DFT results

Task: estimate the r2SCAN + Boltzmann transport with a constant mean free path result for TaPd (P4/nmm, No. 129) (at the r2SCAN equilibrium geometry) (remark: this method missed its lab check; a component's sign depends on the scattering that is assumed; so anisotropic that a polycrystal's value can lie far from the mean).
Answer: ordinary weak-field Hall coefficient at 295 K (negative if electron-like) (field along a) 0.443 ×10⁻¹⁰ m³/C, ordinary weak-field Hall coefficient at 295 K (negative if electron-like) (field along c) -0.549 ×10⁻¹⁰ m³/C and ordinary weak-field Hall coefficient at 295 K (negative if electron-like) (averaged over directions) 0.113 ×10⁻¹⁰ m³/C

Task: estimate the HSE06 + Boltzmann transport with a constant mean free path result for Nb3Bi (Pm-3n, No. 223) (at the r2SCAN equilibrium geometry) (remark: the same calculation in r2SCAN missed its lab check; the mean Hall coefficient's sign depends on the scattering that is assumed).
Answer: ordinary weak-field Hall coefficient at 295 K (negative if electron-like) 3.47 ×10⁻¹⁰ m³/C

Q: What does r2SCAN+SOC + Boltzmann transport with a constant relaxation time give for ScPt2Si (Cmcm) (r2SCAN structure, axes a < c < b) (remark: the same calculation in r2SCAN missed its lab check on Hall coefficients for a constant mean free path; a component's sign depends on the scattering that is assumed; so anisotropic that a polycrystal's value can lie far from the mean)?
A: The ordinary weak-field Hall coefficient at 295 K (negative if electron-like) (field along a) is -3.06 ×10⁻¹⁰ m³/C, the ordinary weak-field Hall coefficient at 295 K (negative if electron-like) (field along b) is 2.32 ×10⁻¹⁰ m³/C, the ordinary weak-field Hall coefficient at 295 K (negative if electron-like) (field along c) is 2.21 ×10⁻¹⁰ m³/C and the ordinary weak-field Hall coefficient at 295 K (negative if electron-like) (averaged over directions) is 0.490 ×10⁻¹⁰ m³/C.

Task: estimate the HSE06 + Boltzmann transport with a constant mean free path result for NiHg4 (Im-3m, No. 229) (at the r2SCAN equilibrium geometry) (remark: the same calculation in r2SCAN missed its lab check).
Answer: ordinary weak-field Hall coefficient at 295 K (negative if electron-like) 4.06 ×10⁻¹⁰ m³/C

Q: What does PBEsol + Boltzmann transport with a constant mean free path give for α-WB (I41/amd, No. 141) (at the r2SCAN equilibrium geometry) (remark: the same calculation in r2SCAN missed its lab check)?
A: The ordinary weak-field Hall coefficient at 295 K (negative if electron-like) (field along a) is -1.44 ×10⁻¹⁰ m³/C, the ordinary weak-field Hall coefficient at 295 K (negative if electron-like) (field along c) is -0.850 ×10⁻¹⁰ m³/C and the ordinary weak-field Hall coefficient at 295 K (negative if electron-like) (averaged over directions) is -1.24 ×10⁻¹⁰ m³/C.

Task: estimate the PBEsol + Boltzmann transport with a constant relaxation time result for C40 VSi2 (P6222, No. 180) (at the r2SCAN equilibrium geometry) (remark: the same calculation in r2SCAN missed its lab check on Hall coefficients for a constant mean free path).
Answer: ordinary weak-field Hall coefficient at 295 K (negative if electron-like) (field along a) -3.50 ×10⁻¹⁰ m³/C, ordinary weak-field Hall coefficient at 295 K (negative if electron-like) (field along c) 0.228 ×10⁻¹⁰ m³/C and ordinary weak-field Hall coefficient at 295 K (negative if electron-like) (averaged over directions) -2.26 ×10⁻¹⁰ m³/C

Q: What does r2SCAN + Boltzmann transport with a constant mean free path give for TlCu2Se2 (I4/mmm, No. 139) (at the r2SCAN equilibrium geometry) (remark: this method missed its lab check; so anisotropic that a polycrystal's value can lie far from the mean)?
A: The ordinary weak-field Hall coefficient at 295 K (negative if electron-like) (field along a) is 1.96 ×10⁻¹⁰ m³/C, the ordinary weak-field Hall coefficient at 295 K (negative if electron-like) (field along c) is 3.72 ×10⁻¹⁰ m³/C and the ordinary weak-field Hall coefficient at 295 K (negative if electron-like) (averaged over directions) is 2.55 ×10⁻¹⁰ m³/C.

Task: estimate the r2SCAN + Boltzmann transport with a constant mean free path result for Nb3B3C (Cmcm, No. 63) (geometry optimized at the r²SCAN level, axis convention c < a < b) (remark: this method missed its lab check; so anisotropic that a polycrystal's value can lie far from the mean).
Answer: ordinary weak-field Hall coefficient at 295 K (negative if electron-like) (field along a) -5.36 ×10⁻¹⁰ m³/C, ordinary weak-field Hall coefficient at 295 K (negative if electron-like) (field along b) -1.24 ×10⁻¹⁰ m³/C, ordinary weak-field Hall coefficient at 295 K (negative if electron-like) (field along c) -5.05 ×10⁻¹⁰ m³/C and ordinary weak-field Hall coefficient at 295 K (negative if electron-like) (averaged over directions) -3.88 ×10⁻¹⁰ m³/C

Task: estimate the HSE06 + Boltzmann transport with a constant mean free path result for NaPd3H2 (Cmmm, No. 65) (geometry optimized at the r²SCAN level, axis convention c < a < b) (remark: the same calculation in r2SCAN missed its lab check; the mean Hall coefficient's sign depends on the scattering that is assumed; so anisotropic that a polycrystal's value can lie far from the mean).
Answer: ordinary weak-field Hall coefficient at 295 K (negative if electron-like) (field along a) 0.063 ×10⁻¹⁰ m³/C, ordinary weak-field Hall coefficient at 295 K (negative if electron-like) (field along b) 0.585 ×10⁻¹⁰ m³/C, ordinary weak-field Hall coefficient at 295 K (negative if electron-like) (field along c) -0.598 ×10⁻¹⁰ m³/C and ordinary weak-field Hall coefficient at 295 K (negative if electron-like) (averaged over directions) 0.016 ×10⁻¹⁰ m³/C

Q: What does r2SCAN+SOC + Boltzmann transport with a constant mean free path give for ScOsB2 (Pnma, No. 62) (relaxed using the r2SCAN functional, b the shortest axis and c the longest) (remark: the same calculation in r2SCAN missed its lab check)?
A: The ordinary weak-field Hall coefficient at 295 K (negative if electron-like) (field along a) is -18.1 ×10⁻¹⁰ m³/C, the ordinary weak-field Hall coefficient at 295 K (negative if electron-like) (field along b) is 6.43 ×10⁻¹⁰ m³/C, the ordinary weak-field Hall coefficient at 295 K (negative if electron-like) (field along c) is 1.63 ×10⁻¹⁰ m³/C and the ordinary weak-field Hall coefficient at 295 K (negative if electron-like) (averaged over directions) is -3.33 ×10⁻¹⁰ m³/C.

Task: estimate the LAK + Boltzmann transport with a constant mean free path result for YCuSb2 (P4/nmm, No. 129) (at the r2SCAN equilibrium geometry) (remark: the same calculation in r2SCAN missed its lab check; the mean Hall coefficient's sign depends on the scattering that is assumed; so anisotropic that a polycrystal's value can lie far from the mean).
Answer: ordinary weak-field Hall coefficient at 295 K (negative if electron-like) (field along a) 2.26 ×10⁻¹⁰ m³/C, ordinary weak-field Hall coefficient at 295 K (negative if electron-like) (field along c) 3.69 ×10⁻¹⁰ m³/C and ordinary weak-field Hall coefficient at 295 K (negative if electron-like) (averaged over directions) 2.74 ×10⁻¹⁰ m³/C

Q: What does LAK + Boltzmann transport with a constant mean free path give for LaAl2Ge2 (P-3m1) (r2SCAN structure) (remark: the same calculation in r2SCAN missed its lab check; so anisotropic that a polycrystal's value can lie far from the mean)?
A: The ordinary weak-field Hall coefficient at 295 K (negative if electron-like) (field along a) is -5.36 ×10⁻¹⁰ m³/C, the ordinary weak-field Hall coefficient at 295 K (negative if electron-like) (field along c) is -1.97 ×10⁻¹⁰ m³/C and the ordinary weak-field Hall coefficient at 295 K (negative if electron-like) (averaged over directions) is -4.23 ×10⁻¹⁰ m³/C.

Task: estimate the PBEsol + Boltzmann transport with a constant relaxation time result for SrGe2 (P-3m1) (r2SCAN structure) (remark: the same calculation in r2SCAN missed its lab check on Hall coefficients for a constant mean free path; the mean Hall coefficient's sign depends on the scattering that is assumed; so anisotropic that a polycrystal's value can lie far from the mean).
Answer: ordinary weak-field Hall coefficient at 295 K (negative if electron-like) (field along a) 28.0 ×10⁻¹⁰ m³/C, ordinary weak-field Hall coefficient at 295 K (negative if electron-like) (field along c) 11.3 ×10⁻¹⁰ m³/C and ordinary weak-field Hall coefficient at 295 K (negative if electron-like) (averaged over directions) 22.4 ×10⁻¹⁰ m³/C

Task: estimate the LAK + Boltzmann transport with a constant relaxation time result for anti-ThCr2Si2-type La2BiO2 (at the r2SCAN equilibrium geometry) (remark: the same calculation in r2SCAN missed its lab check on Hall coefficients for a constant mean free path; so anisotropic that a polycrystal's value can lie far from the mean; numerically unsure, as it hardly conducts in one direction).
Answer: ordinary weak-field Hall coefficient at 295 K (negative if electron-like) (field along a) 14.0 ×10⁻¹⁰ m³/C, ordinary weak-field Hall coefficient at 295 K (negative if electron-like) (field along c) 0.273 ×10⁻¹⁰ m³/C and ordinary weak-field Hall coefficient at 295 K (negative if electron-like) (averaged over directions) 9.40 ×10⁻¹⁰ m³/C

Task: estimate the r2SCAN + Boltzmann transport with a constant mean free path result for Ba4Bi3 (I-43d) (r2SCAN structure) (remark: this method missed its lab check; without dispersion, so weakly bound layers or chains may lie too far apart).
Answer: ordinary weak-field Hall coefficient at 295 K (negative if electron-like) 14.7 ×10⁻¹⁰ m³/C

Q: What does r2SCAN + Boltzmann transport with a constant mean free path give for CdI2-type IrTe2 (at the r2SCAN equilibrium geometry) (remark: this method missed its lab check; without dispersion, so weakly bound layers or chains may lie too far apart; the mean Hall coefficient's sign depends on the scattering that is assumed)?
A: The ordinary weak-field Hall coefficient at 295 K (negative if electron-like) (field along a) is 2.11 ×10⁻¹⁰ m³/C, the ordinary weak-field Hall coefficient at 295 K (negative if electron-like) (field along c) is 3.91 ×10⁻¹⁰ m³/C and the ordinary weak-field Hall coefficient at 295 K (negative if electron-like) (averaged over directions) is 2.71 ×10⁻¹⁰ m³/C.

Q: What does HSE06 + Boltzmann transport with a constant mean free path give for TiRuSi (Pnma, No. 62) (relaxed using the r2SCAN functional, b the shortest axis and c the longest) (remark: the same calculation in r2SCAN missed its lab check; its Fermi surface is small, so slight doping could change this greatly; the mean Hall coefficient's sign depends on the scattering that is assumed)?
A: The ordinary weak-field Hall coefficient at 295 K (negative if electron-like) (field along a) is 101 ×10⁻¹⁰ m³/C, the ordinary weak-field Hall coefficient at 295 K (negative if electron-like) (field along b) is 35.0 ×10⁻¹⁰ m³/C, the ordinary weak-field Hall coefficient at 295 K (negative if electron-like) (field along c) is -107 ×10⁻¹⁰ m³/C and the ordinary weak-field Hall coefficient at 295 K (negative if electron-like) (averaged over directions) is 9.43 ×10⁻¹⁰ m³/C.

Q: What does r2SCAN + Boltzmann transport with a constant mean free path give for Ta3Ni2Si (Fd-3m, No. 227) (at the r2SCAN equilibrium geometry) (remark: this method missed its lab check; the mean Hall coefficient's sign depends on the scattering that is assumed)?
A: The ordinary weak-field Hall coefficient at 295 K (negative if electron-like) is -6.71 ×10⁻¹⁰ m³/C.

Q: What does PBEsol + Boltzmann transport with a constant mean free path give for WRh3 (P63/mmc, No. 194) (at the r2SCAN equilibrium geometry) (remark: the same calculation in r2SCAN missed its lab check)?
A: The ordinary weak-field Hall coefficient at 295 K (negative if electron-like) (field along a) is 0.489 ×10⁻¹⁰ m³/C, the ordinary weak-field Hall coefficient at 295 K (negative if electron-like) (field along c) is 2.22 ×10⁻¹⁰ m³/C and the ordinary weak-field Hall coefficient at 295 K (negative if electron-like) (averaged over directions) is 1.07 ×10⁻¹⁰ m³/C.

Task: estimate the PBEsol + Boltzmann transport with a constant relaxation time result for SrPtAs (P63/mmc, No. 194) (at the r2SCAN equilibrium geometry) (remark: the same calculation in r2SCAN missed its lab check on Hall coefficients for a constant mean free path; so anisotropic that a polycrystal's value can lie far from the mean).
Answer: ordinary weak-field Hall coefficient at 295 K (negative if electron-like) (field along a) 2.48 ×10⁻¹⁰ m³/C, ordinary weak-field Hall coefficient at 295 K (negative if electron-like) (field along c) 5.17 ×10⁻¹⁰ m³/C and ordinary weak-field Hall coefficient at 295 K (negative if electron-like) (averaged over directions) 3.38 ×10⁻¹⁰ m³/C

Task: estimate the r2SCAN+SOC + Boltzmann transport with a constant relaxation time result for Re3N (P-6m2, No. 187) (at the r2SCAN equilibrium geometry) (remark: the same calculation in r2SCAN missed its lab check on Hall coefficients for a constant mean free path).
Answer: ordinary weak-field Hall coefficient at 295 K (negative if electron-like) (field along a) 0.134 ×10⁻¹⁰ m³/C, ordinary weak-field Hall coefficient at 295 K (negative if electron-like) (field along c) -1.80 ×10⁻¹⁰ m³/C and ordinary weak-field Hall coefficient at 295 K (negative if electron-like) (averaged over directions) -0.512 ×10⁻¹⁰ m³/C

Q: What does r2SCAN + Boltzmann transport with a constant relaxation time give for Nb3Be2 (P4/mbm, No. 127) (at the r2SCAN equilibrium geometry) (remark: this method missed its lab check on Hall coefficients for a constant mean free path)?
A: The ordinary weak-field Hall coefficient at 295 K (negative if electron-like) (field along a) is 1.40 ×10⁻¹⁰ m³/C, the ordinary weak-field Hall coefficient at 295 K (negative if electron-like) (field along c) is 2.55 ×10⁻¹⁰ m³/C and the ordinary weak-field Hall coefficient at 295 K (negative if electron-like) (averaged over directions) is 1.78 ×10⁻¹⁰ m³/C.

Task: estimate the HSE06 + Boltzmann transport with a constant mean free path result for Y2Ni2In (P4/mbm) (r2SCAN structure) (remark: the same calculation in r2SCAN missed its lab check; a component's sign depends on the scattering that is assumed).
Answer: ordinary weak-field Hall coefficient at 295 K (negative if electron-like) (field along a) 1.62 ×10⁻¹⁰ m³/C, ordinary weak-field Hall coefficient at 295 K (negative if electron-like) (field along c) 1.52 ×10⁻¹⁰ m³/C and ordinary weak-field Hall coefficient at 295 K (negative if electron-like) (averaged over directions) 1.59 ×10⁻¹⁰ m³/C

Q: What does r2SCAN+SOC + Boltzmann transport with a constant mean free path give for LiCu2Ge (Fm-3m) (r2SCAN structure) (remark: the same calculation in r2SCAN missed its lab check)?
A: The ordinary weak-field Hall coefficient at 295 K (negative if electron-like) is 1.59 ×10⁻¹⁰ m³/C.

Task: estimate the r2SCAN + Boltzmann transport with a constant relaxation time result for Li3Al2 (R-3m, No. 166) (at the r2SCAN equilibrium geometry) (remark: this method missed its lab check on Hall coefficients for a constant mean free path).
Answer: ordinary weak-field Hall coefficient at 295 K (negative if electron-like) (field along a) 1.69 ×10⁻¹⁰ m³/C, ordinary weak-field Hall coefficient at 295 K (negative if electron-like) (field along c) 4.53 ×10⁻¹⁰ m³/C and ordinary weak-field Hall coefficient at 295 K (negative if electron-like) (averaged over directions) 2.63 ×10⁻¹⁰ m³/C

Task: estimate the HSE06 + Boltzmann transport with a constant mean free path result for C14 YOs2 (P63/mmc) (r2SCAN structure) (remark: the same calculation in r2SCAN missed its lab check; a component's sign depends on the scattering that is assumed).
Answer: ordinary weak-field Hall coefficient at 295 K (negative if electron-like) (field along a) 0.377 ×10⁻¹⁰ m³/C, ordinary weak-field Hall coefficient at 295 K (negative if electron-like) (field along c) -0.748 ×10⁻¹⁰ m³/C and ordinary weak-field Hall coefficient at 295 K (negative if electron-like) (averaged over directions) 0.002 ×10⁻¹⁰ m³/C

Task: estimate the r2SCAN+SOC + Boltzmann transport with a constant mean free path result for Pt2Te3 (R-3m, No. 166) (at the r2SCAN equilibrium geometry) (remark: the same calculation in r2SCAN missed its lab check; without dispersion, so weakly bound layers or chains may lie too far apart; so anisotropic that a polycrystal's value can lie far from the mean).
Answer: ordinary weak-field Hall coefficient at 295 K (negative if electron-like) (field along a) 7.13 ×10⁻¹⁰ m³/C, ordinary weak-field Hall coefficient at 295 K (negative if electron-like) (field along c) 7.64 ×10⁻¹⁰ m³/C and ordinary weak-field Hall coefficient at 295 K (negative if electron-like) (averaged over directions) 7.30 ×10⁻¹⁰ m³/C

Q: What does LAK + Boltzmann transport with a constant relaxation time give for MgAg2Cd (Fm-3m) (r2SCAN structure) (remark: the same calculation in r2SCAN missed its lab check on Hall coefficients for a constant mean free path)?
A: The ordinary weak-field Hall coefficient at 295 K (negative if electron-like) is 0.143 ×10⁻¹⁰ m³/C.

Q: What does LAK + Boltzmann transport with a constant relaxation time give for Lu5Si3 (P63/mcm, No. 193) (at the r2SCAN equilibrium geometry) (remark: the same calculation in r2SCAN missed its lab check on Hall coefficients for a constant mean free path)?
A: The ordinary weak-field Hall coefficient at 295 K (negative if electron-like) (field along a) is -15.5 ×10⁻¹⁰ m³/C, the ordinary weak-field Hall coefficient at 295 K (negative if electron-like) (field along c) is -26.0 ×10⁻¹⁰ m³/C and the ordinary weak-field Hall coefficient at 295 K (negative if electron-like) (averaged over directions) is -19.0 ×10⁻¹⁰ m³/C.

Q: What does HSE06 + Boltzmann transport with a constant relaxation time give for LaOsGe3 (I4mm, No. 107) (at the r2SCAN equilibrium geometry) (remark: the same calculation in r2SCAN missed its lab check on Hall coefficients for a constant mean free path)?
A: The ordinary weak-field Hall coefficient at 295 K (negative if electron-like) (field along a) is 3.35 ×10⁻¹⁰ m³/C, the ordinary weak-field Hall coefficient at 295 K (negative if electron-like) (field along c) is 4.84 ×10⁻¹⁰ m³/C and the ordinary weak-field Hall coefficient at 295 K (negative if electron-like) (averaged over directions) is 3.85 ×10⁻¹⁰ m³/C.

Task: estimate the PBEsol + Boltzmann transport with a constant relaxation time result for NiPdAs (P-62m, No. 189) (at the r2SCAN equilibrium geometry) (remark: the same calculation in r2SCAN missed its lab check on Hall coefficients for a constant mean free path).
Answer: ordinary weak-field Hall coefficient at 295 K (negative if electron-like) (field along a) 1.99 ×10⁻¹⁰ m³/C, ordinary weak-field Hall coefficient at 295 K (negative if electron-like) (field along c) -0.615 ×10⁻¹⁰ m³/C and ordinary weak-field Hall coefficient at 295 K (negative if electron-like) (averaged over directions) 1.12 ×10⁻¹⁰ m³/C

Q: What does r2SCAN + Boltzmann transport with a constant relaxation time give for BaNi2P4 (I4/mmm) (r2SCAN structure) (remark: this method missed its lab check on Hall coefficients for a constant mean free path)?
A: The ordinary weak-field Hall coefficient at 295 K (negative if electron-like) (field along a) is 3.26 ×10⁻¹⁰ m³/C, the ordinary weak-field Hall coefficient at 295 K (negative if electron-like) (field along c) is 2.94 ×10⁻¹⁰ m³/C and the ordinary weak-field Hall coefficient at 295 K (negative if electron-like) (averaged over directions) is 3.15 ×10⁻¹⁰ m³/C.